DFT results

Compound	Space group	Method	Volume [Å³/atom]
CeNiIn2	Cmcm	DFT-r2SCAN	22.0